r²SCAN+rVV10 gives an O vacancy near the interface of SiO2 deposited on the polar faces of Al0.25Ga0.75N (5.9 Å into the amorphous SiO2 from interface 1, the metal face, (0001), of Al0.25Ga0.75N against SiO2, total charge 0, reaction: among the atoms of Si-Si + H2, a step that breaks H-H and forms Si-H and Si-H) (remark: one path at one site in one model; may include a change elsewhere in the stack; the reactants have a lower arrangement; not checked against measurements) an energy of the initial state relative to the neutral site alone and H2 in the gas of 0.10 eV.
r2SCAN predicts that a pristine Si-N bond near the interface of nitrided SiO2 on the Si(110) substrate (0.2 Å into the amorphous SiO2 from interface 1, total charge 0, reaction: Si-N + H2 → Si-H + H-N) (remark: one path at one site in one model; may include a change elsewhere in the stack; not checked against measurements) has an energy of the initial state relative to the neutral site alone and H2 in the gas of 1.13 eV, an energy of the transition state relative to the neutral site alone and H2 in the gas of 2.15 eV and an energy of the final state relative to the neutral site alone and H2 in the gas of 0.33 eV.
HSE06 predicts that oxygen vacancy near the interface of silicon (001) with Al2O3 (2.8 Å into the amorphous Al2O3 from interface 1, the upper (001) face of Si against Al2O3, total charge 0, reaction: the O vacancy + H2 → 2 H on its cations) (remark: one path at one site in one model; not checked against measurements) has an energy of the initial state relative to the neutral site alone and H2 in the gas of 0.34 eV, an energy of the transition state relative to the neutral site alone and H2 in the gas of 1.12 eV and an energy of the final state relative to the neutral site alone and H2 in the gas of -0.76 eV.
HSE06+D3(BJ) gives an S vacancy near the interface of amorphous HfO2 on monolayer MoS2 (1.5 Å into the monolayer MoS2 from interface 2, total charge 0, reaction: the S vacancy + H2 → 2 H on its cations) (remark: one path at one site in one model; not checked against measurements) an energy of the initial state relative to the neutral site alone and H2 in the gas of -0.08 eV and an energy of the final state relative to the neutral site alone and H2 in the gas of -0.57 eV.
HSE06+D3(BJ) predicts that an O vacancy near the interface of amorphous SiO2 on monolayer MoS2 (4.5 Å into the amorphous SiO2 from interface 1, total charge 0, reaction: Si-Si + H2 → Si-H + H-Si) (remark: one path at one site in one model; may include a change elsewhere in the stack; not checked against measurements) has an energy of the initial state relative to the neutral site alone and H2 in the gas of -0.14 eV, an energy of the transition state relative to the neutral site alone and H2 in the gas of 2.55 eV and an energy of the final state relative to the neutral site alone and H2 in the gas of -0.28 eV.
RPBE predicts that an intact Hf–O bond close to the HfO2/InP(001) interface with In termination (3.0 Å into the amorphous HfO2 from interface 1, the upper cation-terminated (001) face of InP against HfO2, total charge 0, reaction: Hf-O + H2 → Hf-H + H-O) (remark: one path at one site in one model; the bonds that change differ from those named; not checked against measurements) has an energy of the initial state relative to the neutral site alone and H2 in the gas of 0.73 eV, an energy of the transition state relative to the neutral site alone and H2 in the gas of 1.26 eV and an energy of the final state relative to the neutral site alone and H2 in the gas of 0.84 eV.
HISS predicts that a regular Si-N bond near the interface of nitrided SiO2 on Si0.75Ge0.25(110) strained to Si (0.2 Å into the amorphous SiO2 from interface 1, total charge 0, reaction: Si-N + H2 → Si-H + H-N) (remark: one path at one site in one model; may include a change elsewhere in the stack; not checked against measurements) has an energy of the initial state relative to the neutral site alone and H2 in the gas of 1.10 eV, an energy of the transition state relative to the neutral site alone and H2 in the gas of 2.29 eV and an energy of the final state relative to the neutral site alone and H2 in the gas of 0.19 eV.
r²SCAN+rVV10 predicts that a regular Si-O bond near the interface of orthorhombic HfO2(100) on amorphous SiO2 (0.6 Å into the amorphous SiO2 from interface 1, total charge 0, reaction: Si-O + H2 → Si-H + H-O) (remark: one path at one site in one model; may include a change elsewhere in the stack; not checked against measurements) has an energy of the initial state relative to the neutral site alone and H2 in the gas of -0.16 eV, an energy of the transition state relative to the neutral site alone and H2 in the gas of 2.69 eV and an energy of the final state relative to the neutral site alone and H2 in the gas of 2.13 eV.